DFT results

Calculations on the C-decorated bcc Mo Σ11(113)[1-10] symmetric tilt GB (interstitial, 1.01 solute atoms/nm²) with LAK + Landauer transport (remark: the same calculation in r2SCAN missed its lab check on pure metals' clean boundaries; may not be converged) yield an increase in resistance-area product over the clean boundary of -0.034 fΩ m², a RA of 0.876 fΩ m², a R̄ of 50.7 % and an area-normalized Landauer conductance of 0.5790 ×10¹⁵ S/m². Calculations on Mn at the Σ11 (113)[1-10] symmetric tilt grain boundary in fcc Ir (substituting for Ir, 2.72 solute atoms per nm²) with PBEsol + Landauer transport (remark: the same calculation in r2SCAN missed its lab check on pure metals' clean boundaries; what a magnetic solute adds depends strongly on the functional; may not be converged) yield an increase in resistance-area product over the clean boundary of 0.085 fΩ m², a RA of 0.364 fΩ m², a R̄ of 42.7 % and an area-normalized Landauer conductance of 1.174 ×10¹⁵ S/m². Calculations on C at the asymmetric 86° grain boundary (8 -9 1 5)/(4 -3 -1 -15) in hcp Ru (lowest arrangement found, 7.72 solute atoms per nm²) with r²SCAN + Landauer transport (remark: this method missed its lab check on pure metals' clean boundaries; the solute changed the boundary's structure; a lower structure may exist) yield an increase in resistance-area product over the clean boundary of 0.044 fΩ m², a RA of 0.858 fΩ m², a mean electron reflection probability for incidence from the (8 -9 1 5) grain of 55.6 %, a mean electron reflection probability for incidence from the (4 -3 -1 -15) grain of 61.3 % and an area-normalized Landauer conductance of 0.6813 ×10¹⁵ S/m². With r²SCAN + Landauer transport, we obtain for Ni-decorated Σ5 (210)[001] symmetric tilt GB in face-centred cubic Cu (substituted for Cu, areal solute concentration 3.5 atoms/nm²) (remark: this method missed its lab check on pure metals' clean boundaries; the solute hardly binds there; the solute's site lies off the boundary plane) an increase in resistance-area product over the clean boundary of 0.050 fΩ m², a RA of 0.192 fΩ m², a R̄ of 18.2 % and an area-normalized Landauer conductance of 0.9463 ×10¹⁵ S/m². With r²SCAN + Landauer transport, we obtain for Σ5 (210)[001] symmetric tilt grain boundary of Cu3Au-type Al3Sc with substitutional Ta on Al sites (2.68 at/nm² of solute) (remark: this method missed its lab check on pure metals' clean boundaries; may not be converged) an increase in resistance-area product over the clean boundary of 1.15 fΩ m², a RA of 2.69 fΩ m², a R̄ of 60.7 % and an area-normalized Landauer conductance of 0.2261 ×10¹⁵ S/m². With LAK + Landauer transport, we obtain for Si at the Σ3 (111)[1-10] symmetric tilt grain boundary (coherent twin) in fcc Rh (substituting for Rh, 1.33 solute atoms per nm²) (remark: the same calculation in r2SCAN missed its lab check on pure metals' clean boundaries; may not be converged) an increase in resistance-area product over the clean boundary of 0.0886 fΩ m², a RA of 0.156 fΩ m², a R̄ of 25.8 % and an area-normalized Landauer conductance of 1.659 ×10¹⁵ S/m². With LAK + Landauer transport, we obtain for the Σ5 (210)[001] symmetrical tilt grain boundary of CsCl-type NiAl with interstitial carbon (2.73 at/nm² of solute) (remark: the same calculation in r2SCAN missed its lab check on pure metals' clean boundaries; may not be converged) an increase in resistance-area product over the clean boundary of -0.038 fΩ m², a RA of 0.813 fΩ m², a R̄ of 45.2 % and an area-normalized Landauer conductance of 0.5558 ×10¹⁵ S/m². With r²SCAN + Landauer transport, we obtain for RuAl (CsCl-type) Σ9[1-10](221) STGB with Cl on Al sites (1.25 at/nm² of solute) (remark: this method missed its lab check on pure metals' clean boundaries; may not be converged) an increase in resistance-area product over the clean boundary of 0.271 fΩ m², a RA of 1.12 fΩ m², a R̄ of 60.7 % and an area-normalized Landauer conductance of 0.5416 ×10¹⁵ S/m². With r²SCAN + Landauer transport, we obtain for S substituting for Si at the (131) twin boundary in C54 TiSi2 (1.37 solute atoms per nm², with a the shortest axis and c the longest) (remark: this method missed its lab check on pure metals' clean boundaries; may not be converged) an increase in resistance-area product over the clean boundary of 0.22 fΩ m², a RA of 2.16 fΩ m², a R̄ of 57.4 % and an area-normalized Landauer conductance of 0.2659 ×10¹⁵ S/m². Calculations on substitutional Al (Ni site) at the (011) twin boundary of NiSi in the MnP structure (3.01 at/nm² of solute) with r²SCAN + Landauer transport (remark: this method missed its lab check on pure metals' clean boundaries; may not be converged) yield an increase in resistance-area product over the clean boundary of 0.070 fΩ m², a RA of 1.91 fΩ m², a R̄ of 51.8 % and an area-normalized Landauer conductance of 0.2716 ×10¹⁵ S/m².